Simulation summary

Sc$_{2}$CrPt$_{9}$ [P4/mmm], Pt$_{Sc}$ (q = 0), calculated in a cell of 24 atoms / r²SCAN / average outward breathing displacement of the defect's nearest neighbours: 0.004 Å / maximum host-atom displacement: 0.071 Å